Simulation summary

Hf2 O6 Pb1 Sr1 [P4/mmm, #123]
functional: r²SCAN
remark: doubtful
me*: 0.81 m_0

Se8 Ti1 Zr3 [Amm2, #38]
functional: PBE
remark: doubtful
me*: 1.30 m_0

O5 Sn1 W1 [I4mm, #107]
functional: PBEsol
me*: 1.29 m_0

Cr2 F2 Ge1 O4 [Pnma, #62]
functional: r²SCAN
remark: not the ground state
me*: 1.43 m_0

LaGeAlTiO6 [F-43m]
functional: PBE
me*: 0.45 m_0

Ag1 Bi1 O2 [C2/c, #15]
functional: revPBE
me*: 0.49 m_0

Al4 As3 P1 [Cm, #8], on the lattice of Ga4PAs3
functional: PBE+D3(BJ)
remark: doubtful
me*: 0.32 m_0

Al1 Ga2 N4 Sc1 [P-42m, #111], -0.5% biaxial strain in the (001) plane
functional: PBE
me*: 0.28 m_0